Simulation summary

| compound | space group | functional | result |
|---|---|---|---|
| Ag2CdGeSe3Te | Cm | vdW-DF2 | VRH shear modulus G 10.58 GPa; Hill-averaged Young's modulus 28.80 GPa; Poisson's ratio (Hill) 0.361; polycrystalline longitudinal sound velocity 3.111 km s⁻¹; polycrystalline transverse sound velocity 1.450 km s⁻¹; Debye temperature derived from elastic moduli 153.8 K |
| ZnC2N2S2 | C2/m | rVV10 | VRH shear modulus G 10.72 GPa; Hill-averaged Young's modulus 28.05 GPa; maximum phonon frequency at Γ (simulation cell) 2108 cm⁻¹; Poisson's ratio (Hill) 0.309 |
| ordered Mg0.75Hg0.25O | Pmm2 | PET-OMat-S (machine-learned potential) | VRH shear modulus G 34.52 GPa; Hill-averaged Young's modulus 93.92 GPa; Poisson's ratio (Hill) 0.360; polycrystalline longitudinal sound velocity 5.437 km s⁻¹; polycrystalline transverse sound velocity 2.541 km s⁻¹; Debye temperature derived from elastic moduli 361.3 K |
| TiSn3O8 | C222 | DFT-PBEsol | VRH shear modulus G 49.15 GPa; Hill-averaged Young's modulus 134.0 GPa; maximum phonon frequency at Γ (simulation cell) 757.9 cm⁻¹; TiO2–SnO2 mixing energy (I41/amd endmembers as reference) 16.82 meV per atom; Poisson's ratio (Hill) 0.363; polycrystalline longitudinal sound velocity 6.420 km s⁻¹ |